otherwise H-terminated Si(001)-(2×1), reaction Si2H5* + H* → SiH2* + SiH4(g) (elimination from an adsorbed fragment; the group's SiH3 leaves with the other site's H) at neighbouring atoms of two dimers in one row (Si-Si2H5 and Si-H), A = 2.36 nm² per surface cell
functional: transition-state theory on rev-vdW-DF2//r2SCAN+rVV10
remark: not checked against measurements
log10 of the rate constant of crossing the barrier in s⁻¹ (400 °C): -4.3
log10 of the rate constant of crossing the barrier in s⁻¹ (600 °C): -0.1
log10 of the rate constant of crossing the barrier in s⁻¹ (800 °C): 2.6
log10 of the rate constant of crossing the barrier in s⁻¹ (1000 °C): 4.4